Simulation summary

With HSE, we obtain for near-interface V_Si in a SiO2/Si0.75Ge0.25(110) stack (Si0.75Ge0.25 strained to Si) (0.8 Å into the Si0.75Ge0.25 from interface 2, at a site bonded to 1 O + 3 Si) (remark: one site in one model; shallow levels aren't counted; includes a wider rearrangement of the stack) a charge state stable throughout the band gap of Si0.75Ge0.25 of 0.00 e.